Computed values

The Sr–Li complex (Sr_Hf–Liᵢ) in monoclinic HfO₂ (space group P2₁/c) (charge 0, spin 1/2, about C1 symmetry, nucleus: O with 3 Hf at 2.03 to 2.13 Å, 2.77 Å from the atom with the most spin) was studied in PBEsol on HSE06 geometries (remark: this charge is never the stable one), where its isotropic ¹⁷O hyperfine constant A_iso equals -2.27 MHz, its ¹⁷O dipolar hyperfine coupling T (A∥ = a_iso + 2T) equals -4.71 MHz and its integrated spin magnetization in the atom's Voronoi volume equals 0.028 electrons. Within HSE06, Se on O's site in α-Al2O3 (space group R-3c) (charge +1, spin 1/2, about C2 symmetry, nucleus: O with 4 Al at 1.83 to 1.98 Å, 2.92 Å from the atom with the most spin, mean of 2 alike) (remark: this charge is never the stable one) is found to have an isotropic ¹⁷O hyperfine constant A_iso of -3.48 MHz, a ¹⁷O dipolar hyperfine coupling T (A∥ = a_iso + 2T) of -2.18 MHz, a CQ(¹⁷O) of -2.53 MHz, an EFG asymmetry parameter η of 0.88, an integrated spin magnetization in the atom's Voronoi volume of 0.012 electrons and a l = 1 component of the spin population in the atom's PAW sphere of 0.009 electrons. Within DD-PBE0 on HSE06 geometries, Au on the Zr site (Au_Zr) in monoclinic ZrO₂ (space group P2₁/c) (charge +2, spin 1/2, about C1 symmetry, nucleus: O with 1 Au at 2.04 Å and 3 Zr at 2.19 to 2.42 Å, 2.71 Å from the atom with the most spin) is found to have an isotropic ¹⁷O hyperfine constant A_iso of -3.65 MHz, a ¹⁷O dipolar hyperfine coupling T (A∥ = a_iso + 2T) of -4.54 MHz, a CQ(¹⁷O) of -8.24 MHz and an integrated spin magnetization in the atom's Voronoi volume of 0.024 electrons.